At the RPBE + transition-state theory with r²SCAN vibrations level, Ni2Al3 in P-3m1, #164 (stoichiometric crystal) (remark: the same calculation in r2SCAN missed its lab check on diffusion in compounds; leaves out a mechanism that could be faster; a lower path may exist) shows an Ea of Ni net-transport diffusivity (not tracer) at 300 °C, ∥ c of 3.09 eV, a lg D of Ni parallel to c at 100 °C, mass-transport diffusivity rather than tracer diffusivity, D in cm² s⁻¹ of -42.3, a lg D of Ni parallel to c at 300 °C, mass-transport diffusivity rather than tracer diffusivity, D in cm² s⁻¹ of -27.7 and a lg D of Ni parallel to c at 400 °C, mass-transport diffusivity rather than tracer diffusivity, D in cm² s⁻¹ of -23.6.